First-principles data

| Compound | Symmetry | Theory | Remark | Result |
|---|---|---|---|---|
| PaLi₈O₆ | R3̄ | r2SCAN+rVV10 | the magnetic order is undecided | net magnetic moment μ 0.0 Bohr magnetons per atom |
| TlHfO2F | Pnma | r2SCAN+rVV10 | - | mass density 9.34 g cm⁻³; energy relative to the most stable decomposition products 46 meV/atom; cohesive energy (E_coh) 6.15 eV/atom |